formula	case	functional	remark	E_opt(0 → -1) above EV of 4H-SiC [eV]	energy gained by relaxing the defect in charge state -1 from the geometry of charge state 0 [eV]	E_opt(-1 → 0) above EV of 4H-SiC [eV]	energy gained by relaxing the defect in charge state 0 from the geometry of charge state -1 [eV]	total mass-weighted displacement, 0/-1 [amu^½ Å]
silicon vacancy near the interface of SiO2 with the two polar faces of 4H-SiC in model 3	z = 3.2 Å on the 4H-SiC side of interface 1 (Si-face (0001) 4H-SiC against SiO2), bonded to 4 C atoms	HSE	one site in one model; the defect moves or rebonds away from this site; a broken-symmetry spin state; this method missed its lab check; includes rebonding	3.00	1.15	1.03	0.82	11.0